Calculated properties

With GGA-PBEsol, we obtain for rhombohedral ZrTa$_2$SiC$_4$ (space group R3m) a formation enthalpy of -0.4 eV atom⁻¹.
Calculations on tetragonal WRu$_3$CoSi$_5$ (space group P4mm) (+1.2% (001) biaxial strain) with r²SCAN yield a cell volume per atom of 12 Å³ per atom.
Calculations on LaPdZn (space group Pnma) with HSE yield a near-Fermi-level density of states (DOS, window half-width ≈ 0.4 eV) of 0.510 states/eV per atom.
With r²SCAN+SOC, we obtain for orthorhombic NbCu$_3$Al (space group Cmcm) a near-Fermi-level density of states (DOS, window half-width ≈ 0.2 eV) of 0.442 states/eV per atom.
With GGA-PBEsol, we obtain for orthorhombic InGa$_2$Sc$_3$N$_6$ (space group Amm2) (+2% (001) biaxial strain) (remark: doubtful: the gap is so narrow that the bands may be inverted) a hole effective mass (harmonic mean over directions) of 0.124 m_e.
Calculations on hexagonal FeCo$_4$Pd (space group P6/mmm) with r²SCAN yield a near-Fermi-level density of states (DOS, window half-width ≈ 0.2 eV) of 0.766 states/eV per atom, a spin polarization near the Fermi level of -64.47 %, a largest single-site spin moment (m$_{max}$) of 3.101 μ_B and a μ$_{orb}$ of the most magnetic element of 0.060 μ_B.
With LDA, we obtain for anti-CdI2-type Ti$_2$O (space group P$\bar{3}$m1) a calculated band gap E$_g$ of 0.0 eV.
Calculations on tetragonal Zr$_2$MoAu (space group P4/mmm) with GGA-PBEsol yield a cell volume per atom of 19 Å³ per atom.
With r²SCAN, we obtain for tetragonal Y$_5$CSe$_4$ (space group I4/m) a unit-cell edge length a of 8.949 Å, a cell length c of 5.645 Å, a crystal density of 5.674 g/cm3 and an avg. NN distance r$_{NN}$ of 2.659 Å.
With r²SCAN, we obtain for tetragonal Zn$_2$SnMg$_2$Se$_5$ (space group I4mm) a crystal density of 5.373 g/cm3, an avg. NN distance r$_{NN}$ of 2.652 Å, a unit-cell edge length a of 3.921 Å, a cell length c of 27.87 Å and an average nearest-neighbor distance at the 6-coordinate Zn site of 2.774 Å.
With LAK, we obtain for orthorhombic SrMgSn$_2$Se$_4$ (space group Cmmm) a formation enthalpy of -1.0 eV atom⁻¹.
Calculations on tetragonal Sn$_3$SeTe$_2$ (space group I4/mmm) (under uniaxial strain of +1.5% in the [001] direction) with PET-MAD-S 1.6 (machine-learned potential) yield an E$_{strain}$ of 2.137 meV atom⁻¹ and an axial stress under uniaxial loading (tensile positive) of 1.431 GPa.